First-principles data

## Ca5Mg (space group P-62m), neutral Ca-on-Mg antisite, 36-atom cell
r2SCAN+D3(BJ)-ATM results
DOS within ~0.4 eV of EF: 1.083 states/eV per atom

## La6SnP2Se3 (space group No. 2), neutral Se self-interstitial (Se_i), 36-atom cell, from the pure elements
DFT (r2SCAN) results
formation enthalpy: 0.0 eV

## YRh2PdGa4 intermetallic (space group No. 166), (11-20) surface plane, 6.3 Å film
hybrid DFT (HSE06) results
work function φ: 4.3 eV

## rhombohedral dysprosium oxyfluoride(0001), 6.3 Å film
PBEsol+SOC results
work function φ: 4.6 eV